DFT results

NO adsorbed on Al-terminated Ni2Al3(10-11) by RPBE//rev-vdW-DF2 (remark: the same calculation in rev-vdW-DF2 missed its lab check on binding energies) -> harmonic free energy of adsorption at 10 Pa and 200 °C -2.03 eV, harmonic free energy of adsorption at 10 Pa and 300 °C -1.76 eV, harmonic free energy of adsorption at 10 Pa and 400 °C -1.50 eV
CO on Al/Ru-terminated RuAl(110) by rev-vdW-DF2 (remark: this method missed its lab check on binding energies) -> harmonic free energy of adsorption at 10 Pa and 200 °C -1.12 eV, harmonic free energy of adsorption at 10 Pa and 300 °C -0.89 eV, harmonic free energy of adsorption at 10 Pa and 400 °C -0.67 eV